Compound	System	Functional	Remark	Result
In-Ga-Zn oxide (amorphous, 1:1:4 metal atomic ratio)	Zn atom (bonded to 4 O; 3.44 Å from the defect) at an O vacancy holding one H (charge -1; as H on metal; the missing O was bonded to 1 In, 1 Ga and 2 Zn; nearest metals Zn at 1.6 Å, In at 1.6 Å, Zn at 2.1 Å, Zn at 2.4 Å and Ga at 2.9 Å)	HSE06 on r²SCAN geometries	such values missed their lab check; a learned potential made the glass; it may ionize in a larger cell; metals trap two of the electrons, and in HSE06 such forms are almost never as stable as charge +1; the sign means little, as η is near 1	⁶⁷Zn NQCC (C_Q) -24.5 MHz
In-Ga-Zn oxide (amorphous, 2:1:1 metal atomic ratio)	Zn atom (neighbours O at 1.94, 2.00 and 2.09 Å; H at 1.54 Å; nearest metal Ga at 3.03 Å; 1.54 Å from the defect) at interstitial H (charge -1; as H on metal; nearest metals Zn at 1.5 Å, Ga at 2.1 Å, In at 2.6 Å, In at 3.2 Å and Ga at 3.5 Å)	HSE06 on r²SCAN geometries	such values missed their lab check; a learned potential made the glass; usually not the lowest form at this charge	⁶⁷Zn NQCC (C_Q) 31.9 MHz; asymmetry parameter of the nuclear quadrupole interaction 0.82